Computed values

orthorhombic tungsten digermanide (Pnma, orthorhombic), (210) surface plane
functional: DFT-r2SCAN
WF: 4.6 eV

B2 ScIr (Pm-3m, cubic), (211) surface plane
functional: r2SCAN+rVV10
WF: 3.6 eV

trigonal Nb2PdTe6 (P-31m, trigonal), (0001) surface plane
functional: r2SCAN+rVV10
WF: 4.7 eV

KB6 (Pm-3m), (100) surface
functional: DFT-r2SCAN
WF: 1.7 eV

monoclinic Eu2Zn2P3 (C2/m, monoclinic), (10-1) surface plane
functional: r2SCAN+rVV10
WF: 3.8 eV

La2C (R-3m), (0001) surface
functional: DFT-PBEsol
WF: 3.2 eV

tetragonal Y5Ir3 (P4/ncc, tetragonal), (102) surface plane
functional: DFT-r2SCAN
WF: 3.2 eV

ThS (Fm-3m), (100) surface
functional: DFT-r2SCAN
WF: 2.0 eV
measured: ThS (Fm-3m): work function = 3.4 eV (Richardson constant 100 A/cm2K2)